Calculations on rhombohedral ScCuO<sub>2</sub> (+1% biaxial strain in the (10-10) plane) with PBEsol (remark: without LO-TO splitting) yield a highest optical phonon frequency at Γ of 674 cm⁻¹.
With PBEsol, we obtain for tetragonal LiLuO<sub>2</sub> (space group #141) (remark: without LO-TO splitting) a highest optical phonon frequency at Γ of 516 cm⁻¹.
With PET-OMat-S (machine-learned potential), we obtain for trigonal HfTi<sub>2</sub>C<sub>3</sub> (space group #164) (remark: without LO-TO splitting) a highest optical phonon frequency at Γ of 671 cm⁻¹.
Calculations on trigonal TiNbC (space group #156) with PET-OMat-S (machine-learned potential) (remark: without LO-TO splitting) yield a highest optical phonon frequency at Γ of 600 cm⁻¹.